Simulation summary

The (110) face of tetragonal Cu2PtCo (space group P4mm, #99) (3.8 Å slab) was studied in HSE06, where its magnetic moment equals 0.60 μB per atom.